When CeCo4Si4Y in C2/m (+2% biaxial strain parallel to (001)) is calculated with PET-OMat-S (machine-learned potential), the volume is 15.3 Å³/atom.